Simulation summary

* Y in place of Hf at the 180° domain wall on (100) in polar orthorhombic (Pca21) HfO2, with the tetragonal pattern reversed and the polar layers in register, charge -1, defect at (0, 0, 0) of the non-polar parent's cell, one defect per 51 Å² of wall: LDA on r²SCAN+rVV10 geometries (remark: not checked against measurements; uncorrected for its images' field, which can attract the wall) defect-to-DW binding energy (positive means attraction) 0.134 eV, magnitude of the energy change of the defect from one domain to the other 0.001 eV
* Al dopant on the Zn sublattice at the (213̄0)-plane 180° domain wall in wurtzite ZnO, array of kinks spaced 2.5 cells apart on an IDB*, wall moves as the kinks move, defect of charge +1, wall area 89 Å²/defect: HSE06 on r²SCAN+rVV10 geometries (remark: not checked against measurements; uncorrected for its images' field, which can attract the wall) defect-to-DW binding energy (positive means attraction) 0.115 eV, magnitude of the energy change of the defect from one domain to the other 0.002 eV
* boron replacing aluminum paired with oxygen replacing nitrogen at the 180-degree domain wall on (112̄0) in wurtzite AlN, armchair IDB, pair at (0.333, 0.667, 0) and (-0.333, 0.333, 0) of nonpolar parent cell, total charge +1, DW area 107 Å²/pair: HSE06 on r²SCAN+rVV10 geometries (remark: not checked against measurements; uncorrected for its images' field, which can attract the wall) defect-to-DW binding energy (positive means attraction) 0.469 eV, magnitude of the energy change of the defect from one domain to the other 0.000 eV
* Al_Hf + V_O complex at the (100)-plane 180° domain wall in Pca2₁ orthorhombic Hf₀.₅Zr₀.₅O₂, tetragonal pattern of opposite sign on the two sides, aligned polar layers, cation types alternating layer by layer along c, two-site defect carrying charge +1 at (0, 0, 0) and (0.25, -0.25, 0.25) in the high-symmetry nonpolar cell, 3-coordinate O position, 1 defect per 51 Å² of DW: PBEsol on r²SCAN+rVV10 geometries (remark: not checked against measurements; the defect changes its form as the wall passes; a layer can be half reversed, so the wall's places are only nominal; the wall doesn't stay at some places; the wall slides freely from some places; uncorrected for its images' field, which can attract the wall) defect-to-DW binding energy (positive means attraction) 0.992 eV
* Ta in place of Hf paired with N in place of O at the 180° domain wall on (010) in polar orthorhombic (Pca21) Hf0.5Zr0.5O2, with the tetragonal pattern reversed and the polar layers in register, which is locally Pbca, cations ordered in planes that alternate along c, charge 0, defect at (0, 0, 0) and (0.25, -0.25, 0.25) of the non-polar parent's cell, 3-fold O site, one defect per 53 Å² of wall: LDA on r²SCAN+rVV10 geometries (remark: not checked against measurements) defect-to-DW binding energy (positive means attraction) 0.079 eV, magnitude of the energy change of the defect from one domain to the other 0.000 eV
* B dopant on the Al sublattice at the (213̄0)-plane 180° domain wall in wurtzite AlN, array of kinks spaced 2.5 cells apart on an IDB*, wall moves as the kinks move, defect of charge 0, wall area 82 Å²/defect: HSE06 on r²SCAN+rVV10 geometries (remark: not checked against measurements) defect-to-DW binding energy (positive means attraction) 0.223 eV, magnitude of the energy change of the defect from one domain to the other 0.000 eV
* V_O point defect at the 180° DW on (100) in o-ZrO₂ (Pca2_1), tetragonal motif maintained across the boundary, polar layers not offset, defect with charge 0 at (0.25, 0.75, 0.25) in the paraelectric parent cell, O site in 3-fold coordination, 51 Å² of boundary per defect: r²SCAN on r²SCAN+rVV10 geometries (remark: not checked against measurements; the wall slides freely from some places; the fixed cell favours places midway through a step) defect-to-DW binding energy (positive means attraction) 0.155 eV
* H_O at the 180° domain wall on (010) in polar orthorhombic HfO₂ (space group Pca2_1), tetragonal motif maintained across the boundary, polar layers not offset, defect with charge +1 at (0.25, 0.25, 0.25) in the paraelectric parent cell, O site in 4-fold coordination, 53 Å² of boundary per defect: LDA on r²SCAN+rVV10 geometries (remark: not checked against measurements; uncorrected for its images' field, which can attract the wall) defect-to-DW binding energy (positive means attraction) 0.439 eV, magnitude of the energy change of the defect from one domain to the other 0.001 eV
* scandium substituted for titanium at the head-to-tail 90° (101) domain boundary in tetragonal PbTiO₃, charge state -1, defect at fractional coordinates (0.5, 0.5, 0.5) of the nonpolar parent cell, one defect per 89 Å² of domain wall: r²SCAN+rVV10 (remark: not checked against measurements; the periodic cell distorts the wall's potential step; uncorrected for its images' field, which can attract the wall) defect-to-DW binding energy (positive means attraction) 0.135 eV, magnitude of the energy change of the defect from one domain to the other 0.000 eV
* O in place of N at the 180° domain wall on (10-10) in wurtzite AlN, the zigzag inversion boundary IDB*, charge +1, one defect per 93 Å² of wall: LDA on r²SCAN+rVV10 geometries (remark: not checked against measurements; uncorrected for its images' field, which can attract the wall) defect-to-DW binding energy (positive means attraction) 0.133 eV, magnitude of the energy change of the defect from one domain to the other 0.000 eV
* a proton bound to O at the 180° domain wall on (010) in polar orthorhombic (Pca21) Hf0.5Zr0.5O2, with the tetragonal pattern kept and the polar layers in register, cations ordered in planes that alternate along c, charge +1, defect at (0.25, 0.75, 0.25) of the non-polar parent's cell, 3-fold O site, one defect per 53 Å² of wall: HSE06 on r²SCAN+rVV10 geometries (remark: not checked against measurements; the proton changes its anion as the wall passes; a lower form on the path isn't counted; uncorrected for its images' field, which can attract the wall) defect-to-DW binding energy (positive means attraction) -0.001 eV
* Ta_Nb point defect in R3c LiNbO₃, located at the 180° domain wall with wall plane (112̄0), on the Y wall with the defect in charge state 0 at (0, 0, 0) of the paraelectric parent's rhombohedral cell, one defect every 82 Å² of wall: r²SCAN+rVV10 (remark: not checked against measurements) defect-to-DW binding energy (positive means attraction) 0.042 eV, magnitude of the energy change of the defect from one domain to the other 0.001 eV